Calculated properties

Calculations on the 180° domain wall on (10-10) in wurtzite CdS (the zigzag inversion boundary IDB*, at +3% biaxial strain across the polar axis) with r2SCAN+rVV10 (remark: not checked against measurements) yield a domain wall energy of 89.4 mJ/m², a domain-wall motion barrier per unit wall area of 120.0 mJ/m², an electric field at which the barrier to whole-wall motion vanishes at 0 K of 14 MV/cm and a ΔP across the domain wall of 93.7 μC cm⁻².
Calculations on the 180° ferroelectric domain wall parallel to (010) in the polar orthorhombic (Pca2_1) phase of ZrO₂ (tetragonal distortion pattern preserved, polar layers aligned, strain perpendicular to the polar axis of -1.5% along a and 0% along b) with LDA on r2SCAN+rVV10 geometries (remark: not checked against measurements) yield a domain wall energy of 256.9 mJ/m² and a barrier for the whole wall to move one step, with oxygen staying in its cation tetrahedron of 20.6 mJ/m².
Calculations on w-MgSe with a 180° domain wall on (213̄0) (stepped IDB* (a kink each 2½ cells), propagating through movement of those kinks, under +3% c-plane biaxial strain) with HSE06 on r2SCAN+rVV10 geometries (remark: not checked against measurements) yield a domain wall energy of 59.6 mJ/m² and a domain-wall motion barrier per unit wall area of 43.6 mJ/m².
With r2SCAN+rVV10, we obtain for the 180° (112̄0) wall in R3c-structured LiNb₀.₆₃₆Ta₀.₃₆₄O₃ (the Y wall, one random arrangement of 220 sites) (remark: not checked against measurements) a domain wall energy of 136 mJ/m² and a mean Eb for domain wall motion by one step, wall kept flat of 32 mJ/m².
Calculations on the 180° ferroelectric domain wall parallel to (100) in the polar orthorhombic (Pca2_1) phase of HfO₂ (with the tetragonal pattern reversed and the polar layers in register) with LDA on r2SCAN+rVV10 geometries (remark: not checked against measurements) yield a domain wall energy of 258.6 mJ/m² and a barrier for the whole wall to move one step with oxygen crossing the cation plane of 39.6 mJ/m².
Calculations on w-Al₀.₅₈₃Mg₀.₂₀₈Ti₀.₂₀₈N with a 180° domain wall on (112̄0) (inversion domain boundary of armchair type, one random atomic arrangement on 240 sites, no configurational averaging) with r2SCAN+rVV10 (remark: not checked against measurements) yield a domain wall energy of 228 mJ/m² and a mean Eb for domain wall motion by one step, wall kept flat of 204 mJ/m².
With PBEsol on r2SCAN+rVV10 geometries, we obtain for the 180° domain wall on (21-30) in wurtzite Al0.500Sc0.500N (an IDB* with a kink every 2½ cells, whose step moves those kinks, one random arrangement of 216 sites) (remark: not checked against measurements) a domain wall energy of 147 mJ/m².
Calculations on w-CuBr with a 180° domain wall on (314̄0) (stepped IDB* (a kink each 3½ cells), propagating through movement of those kinks, under -3% c-plane biaxial strain) with LDA on r2SCAN+rVV10 geometries (remark: not checked against measurements; the cell's two walls may interact) yield a domain wall energy of -36.2 mJ/m².